Computed values

With LAK on r2SCAN geometries, we obtain for an O atom (bonded to 1 In, 1 Ga and 2 Zn at 1.85 to 2.42 Å) in a-InGaZnO4 obtained at a quenching rate of 3 K ps⁻¹ (defect-free, quenched sample 3) (remark: such values missed their lab check; a learned potential made the glass; the sign means little, as η is near 1) a quadrupole coupling C_Q of ¹⁷O of -2.33 MHz.